DFT results

r2SCAN+rVV10 gives TaOI2 (C2/m) a shear modulus of 29.3 GPa, a Young's modulus of 71.8 GPa, a Poisson ratio of 0.23, a density of 6.97 g/cm³, a hydrostatic bulk modulus of 26.0 GPa and a universal anisotropy index of 8.1.

DFT-r2SCAN gives SrAg₂BSe₄ (I222) a shear modulus of 22.5 GPa, a Young's modulus of 59.6 GPa, a Poisson ratio of 0.32, a density of 5.83 g/cm³, a hydrostatic bulk modulus of 53.4 GPa and a universal anisotropy index of 0.39.

r2SCAN+rVV10 gives SrBi₃ (Pm-3m) a shear modulus of 14.4 GPa, a Young's modulus of 39.2 GPa, a Poisson ratio of 0.37, a density of 9.38 g/cm³, a hydrostatic bulk modulus of 48.5 GPa and a universal anisotropy index of 1.1.

DFT-r2SCAN predicts that D022 HfAl3 (I4/mmm) has a shear modulus of 93.7 GPa, a Young's modulus of 221 GPa, a Poisson ratio of 0.18, a density of 6.33 g/cm³, a hydrostatic bulk modulus of 114 GPa and a universal anisotropy index of 0.48.

r2SCAN+U predicts that MgCoO₂ (P2₁/m) has a shear modulus of 104 GPa, a Young's modulus of 261 GPa, a Poisson ratio of 0.26, a density of 5.04 g/cm³, a hydrostatic bulk modulus of 179 GPa and a universal anisotropy index of 0.07.

DFT-r2SCAN gives HfZr4N4 (I4/m) a shear modulus of 123 GPa, a Young's modulus of 312 GPa, a Poisson ratio of 0.27, a density of 8.29 g/cm³, a hydrostatic bulk modulus of 223 GPa and a universal anisotropy index of 0.10.

DFT-r2SCAN gives actinium(III) oxide (P-3m1) a shear modulus of 40.0 GPa, a Young's modulus of 107 GPa, a Poisson ratio of 0.33, a density of 9.09 g/cm³, a hydrostatic bulk modulus of 102 GPa and a universal anisotropy index of 2.0. Experimentally, it has a density of 9.19 g/cm³ (hexagonal La2O3 type, X-ray diffraction).

r2SCAN+rVV10 gives AuSbSe (C2/c) a shear modulus of 24.4 GPa, a Young's modulus of 61.3 GPa, a Poisson ratio of 0.25, a density of 8.97 g/cm³, a hydrostatic bulk modulus of 38.2 GPa and a universal anisotropy index of 1.6.